Calculations on InSn (P4/mmm) (+2% uniaxial strain along [100], other dimensions held) with optPBE-vdW yield a lowest Γ-point phonon frequency excluding acoustic modes (imaginary reported as negative) of 21.46 cm-1.

With HSE06, we obtain for cubic ordered Sc0.75Al0.25N (No. 221) (uniaxial ε_[001] = -2.25%, ε_⊥ = 0) a calculated minimum direct band gap of 1.331 eV, an E_strain of 7.951 meV/atom and a uniaxial normal stress (compression negative) of -10.76 GPa.